rhombohedral InKS₂ [R3̄m], constrained to the KLuS₂ lattice by GGA-PBE (remark: without LO-TO splitting) → highest-frequency Γ mode without LO–TO splitting 264 cm^-1
orthorhombic FePI [Pmn2₁], constrained to the FeAsI lattice by GW (G0W0@PBEsol) → calculated Eg 0.37 eV